First-principles data

Within GGA-PBEsol, Li$_{2}$SiSe$_{2}$S (Cc, #9) is found to have a transverse elastic wave velocity in the polycrystal of 2.138 km/s and an elastic Debye temperature θ$_{D}$ of 257.1 K.
Within HISS, LaAlSe$_{2}$ (Pmn2$_{1}$, #31) is found to have a transverse elastic wave velocity in the polycrystal of 2.713 km/s and an elastic Debye temperature θ$_{D}$ of 307.6 K.
Within GGA-PBEsol, Pb2Zn2SeSTe2 (Pm) is found to have a transverse elastic wave velocity in the polycrystal of 1.675 km/s and an elastic Debye temperature θ$_{D}$ of 184.0 K.
NaTlCdSe$_{2}$ (C2/m, #12) was studied in GGA-PBEsol, where its transverse elastic wave velocity in the polycrystal equals 1.411 km/s and its elastic Debye temperature θ$_{D}$ equals 155.4 K.
Within MACE-MPA-0 (machine-learned potential), MgCd$_{2}$Ir$_{9}$ (Imm2, #44) is found to have a transverse elastic wave velocity in the polycrystal of 2.226 km/s and an elastic Debye temperature θ$_{D}$ of 299.9 K.
Ca$_{3}$SrO$_{4}$ (Cmmm, #65) was studied in GGA-PBEsol, where its transverse elastic wave velocity in the polycrystal equals 4.317 km/s and its elastic Debye temperature θ$_{D}$ equals 584.1 K.
Mg$_{6}$S$_{5}$Se (C2/m, #12) was studied in GGA-PBEsol, where its transverse elastic wave velocity in the polycrystal equals 4.199 km/s and its elastic Debye temperature θ$_{D}$ equals 529.0 K.
Within GGA-PBEsol, Al$_{3}$GaSb$_{2}$Bi$_{2}$ (Fmm2, #42) is found to have a transverse elastic wave velocity in the polycrystal of 2.157 km/s and an elastic Debye temperature θ$_{D}$ of 228.9 K.
Mg$_{2}$Hf$_{2}$As$_{3}$P (Pm, #6) was studied in PET-OMat-S (machine-learned potential), where its transverse elastic wave velocity in the polycrystal equals 2.607 km/s and its elastic Debye temperature θ$_{D}$ equals 316.1 K.
Within GGA-PBEsol, Be$_{4}$Si$_{3}$CN$_{8}$ (C2, #5) is found to have a transverse elastic wave velocity in the polycrystal of 7.024 km/s and an elastic Debye temperature θ$_{D}$ of 1155 K.
Ga5NAs4 (Imm2) was studied in GGA-PBEsol, where its transverse elastic wave velocity in the polycrystal equals 2.897 km/s and its elastic Debye temperature θ$_{D}$ equals 353.3 K.
Within PET-MAD-S 1.6 (machine-learned potential), HfZr$_{3}$Ru$_{4}$Sb$_{4}$ (P-43m, #215) is found to have a transverse elastic wave velocity in the polycrystal of 1.974 km/s and an elastic Debye temperature θ$_{D}$ of 239.9 K.